Simulation summary

| Crystal | Space group | System | Functional | Remark | Result | experimental value |
|---|---|---|---|---|---|---|
| the gas-phase reaction Al(EtCp)(CH3)2 → Al(cyclo[C(CH2)CHCHCHCH])(CH3)2 + CH3 | - | - | RPBE//PBE0-D3(BJ) | not checked against measurements | reaction enthalpy at 298 K 255.1 kJ/mol | - |
| freestanding (0001)-oriented α-Al₂O₃ (corundum structure, R3̄c) film 7 cation layers thick | - | clean (2×2) slab, indexed to a 4.8 Å × 4.8 Å × 13.0 Å cell | r²SCAN+rVV10 | not checked against measurements | mean bond length in cation layer 1 (counted from the surface, mean of both faces) 1.798 Å; mean bond length in cation layer 2 (counted from the surface, mean of both faces) 1.901 Å; mean bond length in cation layer 3 (counted from the surface, mean of both faces) 1.902 Å; mean bond length in cation layer 4 (counted from the surface, mean of both faces) 1.898 Å | - |
| Cl atom elimination from ZrCl₂(NH₂)₂ upon gas-phase electron capture to leave the ZrCl(NH₂)₂⁻ anion | - | - | B2GP-PLYP-D3(BJ)//ωB97X-D3(BJ) | not checked against measurements | thermochemical threshold energy at 0 K 4.60 eV | - |
| gaseous Sc(OMe)3 | - | name: trimethoxoscandium | ωB97X-D3(BJ) | - | Sc-O distance (center to ligand) 1.876 Å; O-Sc-O angle 120 degrees | - |
| gas-phase oxidative addition Rh(EtCp) + H2 → RhH2(EtCp) | - | - | PW6B95-D3(BJ)//ωB97X-D3(BJ) | the same calculation in ωB97M-V missed its lab check on transition metals' reaction enthalpies | reaction enthalpy at 298 K -111.0 kJ/mol | - |
| In₂O₃ (Ia-3) doped on In sites at an atomic ratio Nb/(Nb + In) = 6.25% (1.9×10²¹ cm⁻³) | - | r2SCAN cell dimensions of the dopant-free crystal, periodic neutral dopants on 6-coordinate sites with O ligands, local point group 2, spin-orbit effects excluded | TASK on r²SCAN geometries | the same calculation in HSE06 missed its lab check; another form is close in energy, and other methods may prefer it | rise of the absorption edge (undoped host with as many electrons in rigid bands) 1.623 eV; optical effective mass (undoped host with as many electrons in rigid bands) 0.461 m_e; unscreened plasma energy (undoped host with as many electrons in rigid bands) 2.39 eV | - |
| reaction [Zr(OH)₄(H₂O)₂] + Cl⁻ + H⁺ ⇌ [ZrCl(OH)₃(H₂O)₂] + H₂O in aqueous solution | - | - | ωB97M-V/SMD//B3LYP-D4 with no outer waters and a literature proton hydration energy | not checked against measurements, and ωB97M-V/SMD's mean absolute error on binding constants is 8.1 log units | log10 of the equilibrium constant at 25 °C 9.5; standard Gibbs energy of reaction at 25 °C -54.4 kJ/mol | - |
| one additional In atom in an amorphous SiOₓ network with x = 1.5 | - | q = +1, EF = Eg/2 above the VBM, average of the lowest-energy sites of all cells | HSE06 on r²SCAN geometries | not checked against measurements; the glass is a bond-switching model | solution energy (against a free In atom) -1.06 eV | - |
| wurtzite GaN with Mg on 8.33% of the cation sites and Zr on 8.33% of the cation sites | - | (0001) film at 0% biaxial strain, one quasi-random Ga40Mg4Zr4N48 cell | DFT (PBEsol) | not checked against measurements | electromechanical coupling kt² 4.2 % | - |
| chlorotrimethylsilane molecule adsorbed on the clean (110) face of NiAl | - | intact molecule, surface coverage 1.08 nm^-2 | vdW-DF2 | the same calculation in r2SCAN+rVV10 missed its lab check | adsorption energy (negative if bound) -0.38 eV | - |
| zinc-blende SiGe | - | fluorine–vacancy defect pair (Fᵢ–V_Ge), ordered alloy, lowest-energy configuration for each charge state | hybrid DFT (HSE06) | the spin is unsure; it may have changed its form; not checked against measurements | change in formation energy at -2% biaxial strain in the (001) plane in the most favourable orientation (charge -1, Fermi level at the valence band top) -262 meV | - |
| Ag₅Pb₂O₆ | #162 | - | DFT (r2SCAN) | - | lattice constant a 5.948 Å; lattice constant c 6.465 Å | a = 5.932, c = 6.41 Å |
| bare monoclinic ZrO2(-111) | - | - | r²SCAN on r²SCAN+rVV10 geometries | - | electronic dielectric constant (in the middle of a thin slab, along its normal) 4.9 | - |
| the gas-phase dissociative ionization e⁻ + GaH2(AsH3) → GaH2⁺ + AsH3 + 2 e⁻ | - | - | B2GP-PLYP-D3(BJ)//ωB97X-D3(BJ) | not checked against measurements | thermochemical threshold energy at 0 K 7.35 eV | - |
| L12 Al3Sc(111) / 11 atomic planes of N-terminated rock-salt TiN(111) / L12 Al3Sc(111) junction | - | bottom/middle/top, coincidence cell of 1:4:1 surface cells, strained by ≤ 2.3%, parallel close-packed rows, top and bottom leads aligned | DFT (PBEsol) | the same calculation in r2SCAN missed its lab check; an idealized interface | work of adhesion (between the TiN and the upper Al3Sc) 5.13 J/m² | - |
| amorphous InGaZnO4 with 6.9 OH per nm² | - | reaction O-[C3H9Si]* + Hf(NMe2)4 → O-Hf(NMe2)3* + [C3H9Si]NMe2 (Hf(NMe2)4 = tetrakis(dimethylamido)hafnium) at a full inhibitor layer of (dimethylamino)trimethylsilane (bound by SiMe3(NMe2) + H* → SiC3H9* + C2H7N; 3.4 per nm²), less one molecule per cell,, 1.16 nm² cell | optB88-vdW//r²SCAN+rVV10 | not checked against measurements; one patch of a glass that a learned potential made; the slab has a lower form | transition-state energy (relative to the separated reactants) 1.51 eV; activation barrier (from the adsorbed state) 2.57 eV; reaction energy (from the separated reactants to the adsorbed products) 0.90 eV; reaction energy (from the separated reactants to the separated products) -0.11 eV | - |
| rubidium-intercalated graphite (RbC₈) | - | structure optimized with r2SCAN, axes chosen so that c > b > a | DFT (PBEsol) | - | product ρλ of resistivity and mean free path (constant mean free path, along a) 15.0 ×10⁻¹⁶ Ω m²; product ρλ of resistivity and mean free path (constant mean free path, along b) 15.1 ×10⁻¹⁶ Ω m²; product ρλ of resistivity and mean free path (constant mean free path, along c) 172 ×10⁻¹⁶ Ω m²; product ρλ of resistivity and mean free path (constant mean free path, from the conductivity's mean over directions) 21.7 ×10⁻¹⁶ Ω m² | - |
| clean W(110) | - | reaction C6H18NSi2* + H2O → SiMe3(NHSiMe3) + OH* at a full inhibitor layer of hexamethyldisilazane (bound by SiMe3(NHSiMe3) → Si2C6H18N* + ½ H2; 2.0 per nm²), A = 1.48 nm², P = 10 Pa | transition-state theory on r²SCAN+rVV10 | this method missed its lab check on layers' densities and losses; a higher saddle may lie on the way; includes a rearrangement of the surface; some of the layer's molecules broke further as it was packed | Arrhenius activation energy of the reaction from the adsorbed state (250 °C) 0.96 eV; log10 of the prefactor of the reaction from the adsorbed state in s⁻¹ (250 °C) 15.4; log10 of the rate constant of the reaction from the adsorbed state in s⁻¹ (250 °C) 6.1 | - |
| a-MoO₃ with 4.1 OH/nm² (Mo native oxide model) | - | reaction O-H* + Hf(NMe2)4 → O-Hf(NMe2)3* + HNMe2 (Hf(NMe2)4 = tetrakis(dimethylamido)hafnium) at a full inhibitor layer of (dimethylamino)trimethylsilane (bound by SiMe3(NMe2) + H* → SiC3H9* + C2H7N; 2.7 per nm²), less one molecule per cell,, A = 1.46 nm², P = 10 Pa | transition-state theory on rev-vdW-DF2//r²SCAN+rVV10 | not checked against measurements; from a constrained structure, not a true saddle; its electronic state is in doubt; one patch of a glass that a learned potential made; the true top may be higher; with estimated vibrations | log10 of the net rate per site in s⁻¹, ignoring competing reactions (150 °C) -0.1; log10 of the net rate per site in s⁻¹, ignoring competing reactions (250 °C) -0.8; log10 of the net rate per site in s⁻¹, ignoring competing reactions (350 °C) -1.2 | - |
| amorphous WO₃ with an OH density of 4.1 nm⁻², as a model of native W oxide | - | acetylacetone (enol) adsorbed, 1.46 nm² supercell | transition-state theory on optB88-vdW//r²SCAN+rVV10 | not checked against measurements; one patch of a glass that a learned potential made | Arrhenius activation energy of molecular desorption (250 °C) 1.04 eV; log10 of the rate constant of molecular desorption in s⁻¹ (150 °C) 6.3; log10 of the rate constant of molecular desorption in s⁻¹ (250 °C) 8.7; log10 of the rate constant of molecular desorption in s⁻¹ (350 °C) 10.3; log10 of the rate constant of molecular desorption in s⁻¹ (450 °C) 11.4 | - |
| adsorbed SiF₄ on clean anatase-TiO₂(101) | - | intact molecule, surface coverage 0.86 nm^-2 | r²SCAN+rVV10 | at best metastable, as a reacted form is lower in r2SCAN+rVV10 | net Bader charge on the adsorbate 0.03 e; vacuum level shift on adsorption 0.73 eV | - |
| bare AlN(101̄0) surface | - | O atom (in C2H5O; bonded to C, and to Al of the surface) of reacted EtOH (split into C2H5O (on Al) and H (on N)), 1.08 nm⁻² coverage | PBEsol ΔSCF on r²SCAN+rVV10 geometries | its lab check passed, but had no case like this; other products may be lower | core-level O 1s binding energy (from the vacuum level of the adsorbate-free surface, calibrated to one measured line) 535.71 eV | - |
| reaction IrCp(CO)2* → Ir(cyclo[CCHCHCHCH])(CO)2* + H* on Si-terminated IrSi(011) (axes b < a < c) | - | - | harmonic transition-state theory on rev-vdW-DF2 | this method missed its lab check on barriers | log10 of the forward rate constant in s⁻¹ (200 °C) 5.5; log10 of the forward rate constant in s⁻¹ (300 °C) 7.0; log10 of the forward rate constant in s⁻¹ (400 °C) 8.1; log10 of the backward rate constant in s⁻¹ (300 °C, per site at unit coverages) 1.3; log10 of the reaction probability per collision from the gas (300 °C) 0.0 | - |
| gas-phase dissociative ionization e⁻ + SiMe2I → SiMe2⁺ + I + 2 e⁻ | - | - | r²SCAN-D4//ωB97X-D3(BJ) | not checked against measurements | thermochemical threshold energy at 0 K 10.16 eV | - |
| gaseous NF3 | - | name: nitrogen trifluoride | PBE0-D3(BJ)//ωB97X-D3(BJ) | not checked against measurements | adiabatic ionization energy 12.21 eV; adiabatic electron affinity (the anion is much stretched) 1.33 eV; anion vertical detachment energy (the anion is much stretched) 3.36 eV | - |
| Be-doped wurtzite Al₀.₇₅Sc₀.₂₅N with 18.8% cation substitution and compensating N vacancies on 6.25% of N sites | - | fully relaxed Al₂₇Sc₁₂Be₉N₄₅ supercell, one special quasi-random structure | DFT (r2SCAN) | the same calculation in HSE06 missed its lab check | computed band gap (counting any defect levels) 2.43 eV | - |
| the aqueous reaction H2O + SiF2(OH)2 → HF + SiF(OH)3 | - | undissociated molecules at 1 mol/L in pure water, no explicit solvent | ωB97M-V/SMD//B3LYP-D4 | checked against only a few measurements; the continuum hydrates HF too weakly | Gibbs energy of reaction at 25 °C 28.8 kJ/mol; electronic energy of reaction 37.9 kJ/mol | - |
| aqueous conversion of [Cu(C2H3O2)(H2O)] (linear, singlet, ligand bound by 1 carboxyl O) to [Cu(C2H3O2)(H2O)2] (T-shaped, singlet, ligand bound by 1 carboxyl O) | - | balanced by liquid water; ligand, in any protonation state: acetate | PBE0-D3(BJ)/SMD//B3LYP-D4 with no outer waters | not checked against measurements | standard Gibbs energy change at 25 °C 4.5 kJ/mol | - |
| gaseous RuCl(CO)3 | - | name: tricarbonylchlororuthenium | PBE0-D3(BJ)//ωB97X-D3(BJ) | not checked against measurements | vertical ionization energy 9.14 eV; adiabatic ionization energy 8.03 eV; vertical electron affinity 2.43 eV; adiabatic electron affinity 2.78 eV; anion vertical detachment energy 3.57 eV | - |
| dissociation of adsorbed CH₃OH into CH₂OH* and H* on Si-terminated t-WSi₂(112) (tetragonal) | - | - | harmonic transition-state theory on RPBE//rev-vdW-DF2 | - | log10 of the forward rate constant in s⁻¹ (200 °C) -2.0; log10 of the forward rate constant in s⁻¹ (300 °C) 0.6; log10 of the forward rate constant in s⁻¹ (400 °C) 2.4; log10 of the backward rate constant in s⁻¹ (300 °C, per site at unit coverages) -4.5; log10 of the reaction probability per collision from the gas (300 °C) -14.3 | - |
| Mn substituting for Al at the coincidence interface of NiAl(110) with O-terminated α-quartz SiO2(0001) | - | substituting for Al 3.5 Å from the interface plane, one solute atom per 1.74 nm², matched at 15:8 surface cells, rotated by 30°, SiO2 strained by 2.9% and 0.8% | DFT (r2SCAN) | not checked against measurements; an idealized interface, with no sites tried inside the SiO2; the partner has distorted | segregation energy from a substitutional site in bulk NiAl (negative if bound) -0.02 eV | - |
| wurtzite Al₀.₆₇Sc₀.₃₃N containing 16.7 at.% yttrium relative to total cations | - | (0001) thin film under +2% biaxial strain, one quasirandom Al₂₄Sc₁₆Y₈N₄₈ supercell | DFT-LDA | the same calculation in r2SCAN+rVV10 missed its lab check | electromechanical coupling kt² 41.3 % | - |